First-principles data

- amorphous InGaZnO4 of low density (5.53 g/cm³), O atom (bonded to 1 In, 1 Ga and 1 Zn; 3.74 Å from the defect) at interstitial H (charge +1; as a hydroxyl; nearest metals Zn at 2.4 Å, Ga at 2.5 Å, Ga at 2.5 Å, In at 2.6 Å and In at 3.0 Å): LAK on r²SCAN geometries (remark: such values missed their lab check; a learned potential made the glass) C_Q(¹⁷O) 5.26 MHz